DFT results

We ran LAK on r²SCAN geometries on an In atom (neighbours O at 2.05, 2.09, 2.13, 2.13 and 2.22 Å; nearest metal Zn at 2.95 Å; 2.86 Å from the defect) at interstitial H (charge 0; as H on metal; nearest metals Zn at 1.7 Å, In at 1.9 Å, Ga at 2.8 Å, Zn at 2.8 Å and In at 2.9 Å) in amorphous form of InGaZnO₄ (remark: a learned potential made the glass; the structure isn't a minimum in HSE06; this form is never the stable one in HSE06) and found that its net s spin on the atom (in its PAW sphere) is -0.001 electrons, its net p spin on the atom (in its PAW sphere) is -0.002 electrons and its net d spin on the atom (in its PAW sphere) is 0.000 electrons. We ran LAK on r²SCAN geometries on an O atom (neighbours Zn at 1.94 Å (which has 3 O), Zn at 1.99 Å (3 O), In at 2.25 Å (6 O), In at 2.26 Å (5 O); 2.8 Å from the defect) at an O vacancy (charge +1; the missing O was bonded to 1 In, 1 Ga and 2 Zn; nearest metals Zn at 1.7 Å, Zn at 2.0 Å, In at 2.3 Å, Ga at 2.9 Å and Ga at 3.7 Å) in amorphous In-Ga-Zn-O (In:Ga:Zn = 1:1:2) (remark: a learned potential made the glass; this form is never the stable one in HSE06) and found that its net s spin on the atom (in its PAW sphere) is 0.006 electrons and its net p spin on the atom (in its PAW sphere) is 0.056 electrons. When a Zn atom (neighbours O at 1.94, 1.95, 1.98 and 2.02 Å; nearest metal Zn at 2.90 Å; 4.73 Å from the defect) at an O vacancy holding one H (charge 0; as H on metal; the missing O was bonded to 1 Ga and 3 Zn; nearest metals Ga at 1.6 Å, Zn at 2.0 Å, Zn at 2.1 Å, Zn at 2.8 Å and Ga at 3.2 Å) in amorphous Ga-Zn oxide (Ga:Zn = 1:5) is calculated with r²SCAN (remark: a learned potential made the glass; this form is never the stable one in HSE06), the net s spin on the atom (in its PAW sphere) is 0.002 electrons, the net p spin on the atom (in its PAW sphere) is 0.002 electrons and the net d spin on the atom (in its PAW sphere) is 0.001 electrons. When an In atom (neighbours O at 2.09, 2.10, 2.11, 2.24, 2.30 and 2.31 Å; nearest metal Zn at 2.98 Å; 4.73 Å from the defect) at an O vacancy (charge +1; the missing O was bonded to 4 Zn; nearest metals Zn at 1.8 Å, Zn at 2.1 Å, Zn at 2.7 Å, Zn at 2.8 Å and Ga at 3.5 Å) in amorphous In-Ga-Zn-O (In:Ga:Zn = 1:3:6) is calculated with LAK on r²SCAN geometries (remark: a learned potential made the glass; this form is never the stable one in HSE06), the net s spin on the atom (in its PAW sphere) is 0.001 electrons, the net p spin on the atom (in its PAW sphere) is 0.000 electrons and the net d spin on the atom (in its PAW sphere) is 0.000 electrons.